DFT results

[r2SCAN on HSE06 geometries] wurtzite aluminum nitride, defect pair of an Y atom occupying an Al lattice site and a Ca atom occupying an Al lattice site, charge +1, spin 1, about Cs symmetry, nucleus: N with 4 Al at 1.85 to 1.90 Å, 2.79 Å from the atom with the most spin, mean of 2 alike (remark: in a test radical the isotropic part was over 25% off the all-electron value): isotropic part of the nitrogen-14 hyperfine tensor = 2.57 MHz, ¹⁴N anisotropic hyperfine constant b (A∥ = a + 2b) = 1.99 MHz
[r2SCAN on HSE06 geometries] h-BN in P63/mmc, Mg on B's site next to N on B's site, at the measured lattice, charge 0, spin 1/2, about C1 symmetry, nucleus: N with 3 N at 1.31 to 1.41 Å, part of the defect and with the most spin (remark: in a test radical the isotropic part was over 25% off the all-electron value): isotropic part of the nitrogen-14 hyperfine tensor = 52.7 MHz, ¹⁴N anisotropic hyperfine constant b (A∥ = a + 2b) = 29.3 MHz
[PBEsol on HSE06 geometries] α-gallium(III) nitride, defect pair of a B atom occupying a Ga lattice site and an As atom occupying a N lattice site, charge +1, spin 1/2, about Cs symmetry, nucleus: N with 1 B at 1.57 Å and 3 Ga at 2.01 to 2.06 Å, 2.87 Å from the atom with the most spin, mean of 3 alike: isotropic part of the nitrogen-14 hyperfine tensor = 8.58 MHz, ¹⁴N anisotropic hyperfine constant b (A∥ = a + 2b) = 4.06 MHz, CQ(¹⁴N) = -0.82 MHz, net unpaired spin inside the atomic Voronoi polyhedron = 0.080 electrons